DFT results

## tetragonal Ni$_{2}$SbBr in P$\bar{4}$m2
PBEsol results
computed energy gap: 0.00 eV

## monoclinic HfNiSi$_{4}$ in P2/c, at 6 GPa
PBEsol results
computed energy gap: 0.00 eV

## Pb3Ti2ZrO9 in P4/mmm
PBEsol results
computed energy gap: 1.59 eV

## cubic GeFe$_{2}$O$_{4}$ in Fd$\bar{3}$m
PBE results
computed energy gap: 0.00 eV
experiment: optical gap = 2.3 eV (spinel, single crystal, approximate, optical absorption edge)